Simulation summary

gaseous MoCl(NCMe), name: (acetonitrile)chloromolybdenum
functional: ωB97M-V//ωB97X-D3(BJ)
Mo 4d share of the extra electron's orbital in the rearranged anion: 77 %
N 2p share of the extra electron's orbital in the rearranged anion: 8 %
Cl 3p share of the extra electron's orbital in the rearranged anion: 8 %
C 2p share of the extra electron's orbital in the rearranged anion: 4 %
root-mean-square radius of the extra electron's orbital in the rearranged anion: 1.5 Å